{"compound": "CaBaBO3F", "space_group": "P-6, No. 174", "method": "MS1", "conduction-band effective mass [m_0]": 0.54}
{"compound": "InAg5", "space_group": "P4/mmm, No. 123", "method": "r2SCAN+SOC", "E_form [eV/atom]": 0.01}